| Crystal | Case | Theory | Remark | Enthalpy at 298 K relative to the separated reactants [kJ/mol] |
|---|---|---|---|---|
| post-reactive complex for MoO2I2 + AlH(CH3)2 → MoH(O)2I + Al(CH3)2I (ligand exchange, gas phase) | calculated as a singlet | ωB97M-V//ωB97X-D3(BJ) | not checked against measurements | -169.9 |
| pre-reaction complex of the gas-phase ligand exchange Rh(CH2CHCH2)3 + AlH(CH3)2 → RhH(CH2CHCH2)2 + Al(CH2CHCH2)(CH3)2 | calculated as a singlet | r2SCAN-D4//ωB97X-D3(BJ) | not checked against measurements | -39.3 |
| product complex in the Ru(SiH3)Cl(CO)3 + SiH3Cl silylation channel of the gas-phase RuCl2(CO)3 + Si2H6 reaction | calculated as a singlet | PW6B95-D3(BJ)//ωB97X-D3(BJ) | not checked against measurements | -153.4 |
| post-reactive complex for WCl5 + AlI3 → WCl4I + AlClI2 (ligand exchange, gas phase) | total electron spin 1/2 | PBE0-D3(BJ)//ωB97X-D3(BJ) | not checked against measurements; strong spin-orbit coupling is left out | -118.3 |
| reactant complex of the gas-phase abstraction Ru(PhEt)(chd) + CH3 → Ru(cyclo[CH2CHCHCHCHCH])(PhEt) + CH4 | doublet; PhEt: ethylbenzene, chd: 1,3-cyclohexadiene | ωB97M-V//ωB97X-D3(BJ) | not checked against measurements | -5.0 |
| the reactant complex of the gas-phase reaction HfCpCl3 + Si(OH)3(Si(OH)3) → Hf(Si(OH)3)CpCl2 + SiCl(OH)3 | singlet; second reactant: a molecular model of an oxygen vacancy, which is an Si-Si bond; surface modeled: silica | ωB97M-V//ωB97X-D3(BJ) | not checked against measurements | -108.0 |
| reactant complex for C6H5NH2 + cyclo[OSiH2OSiH2] → C6H5NHSiH2OSiH2OH in the gas phase | singlet; second reactant: a molecular model of a siloxane ring of two Si; surface modeled: silica | PW6B95-D3(BJ)//ωB97X-D3(BJ) | not checked against measurements | -35.8 |
| reactant complex of the gas-phase abstraction Ru(C6H6)(chd) + CH3 → Ru(cyclo[CH2CHCHCHCHCH])(C6H6) + CH4 | doublet; chd: 1,3-cyclohexadiene | ωB97M-V//ωB97X-D3(BJ) | not checked against measurements | -4.4 |
| post-reactive complex for GaF3 + AlI3 → GaF2I + AlFI2 (ligand exchange, gas phase) | calculated as a singlet | PBE0-D3(BJ)//ωB97X-D3(BJ) | not checked against measurements | -261.0 |
| encounter complex in the gas-phase protolytic reaction of ZrCl4 with HCOOH yielding Zr(HCOO)Cl3 and HCl | calculated as a singlet | r2SCAN-D4//ωB97X-D3(BJ) | not checked against measurements | -73.0 |
| product complex of the gas-phase protolysis Ru(EtCp)2 + CH3OH → Ru(CH3O)(EtCp) + EtCpH | singlet; EtCpH: 1-ethylcyclopentadiene | ωB97M-V//ωB97X-D3(BJ) | not checked against measurements | 131.3 |
| product complex of the gas-phase ligand exchange SiH(N(CH3)2)3 + AlH3 → SiH2(N(CH3)2)2 + AlH2(N(CH3)2) | calculated as a singlet | PW6B95-D3(BJ)//ωB97X-D3(BJ) | not checked against measurements | -126.0 |
| pre-reactive complex of the abstraction HfI4 + SiH3 → HfI3 + SiH3I in the gas phase | total electron spin 1/2 | ωB97M-V//ωB97X-D3(BJ) | not checked against measurements; strong spin-orbit coupling is left out | -34.2 |
| an intermediate of the gas-phase silylation Ir(acac)(cod) + SiH4 → Ir(SiH3)(cod) + Hacac | singlet, whose only reacting bonds are the old Ir-O and the new Ir-Si; Hacac: acetylacetone (enol), acac: acetylacetonate, cod: 1,5-cyclooctadiene | PW6B95-D3(BJ)//ωB97X-D3(BJ) | not checked against measurements | -23.9 |
| reactant complex (RC) of the oxidative addition Ni(CO)3(g) + H2O(g) → NiH(OH)(CO)3(g) | calculated as a singlet | ωB97M-V//ωB97X-D3(BJ) | not checked against measurements | -16.7 |
| product complex for Al(CH3)3 + Si(NH2)4 → Al(CH3)2(NH2) + Si(CH3)(NH2)3 in the gas phase | singlet; second reactant: a molecular model of an amino group; surface modeled: silicon nitride | r2SCAN-D4//ωB97X-D3(BJ) | not checked against measurements | -129.1 |